SrCaMnSe3 in Cmcm
functional: TASK
remark: not the ground state
largest on-site spin moment: 4.373 μB

MgCu2P2O8 in P1
functional: BEEF-vdW
largest on-site spin moment: 0.608 μB

FeBi2F8 in C2/m, (010) surface, 11.0 Å film
functional: r2SCAN+rVV10
largest on-site spin moment: 3.554 μB

FrCuCl3 in C2/c
functional: DFT (PBEsol)
largest on-site spin moment: 0.509 μB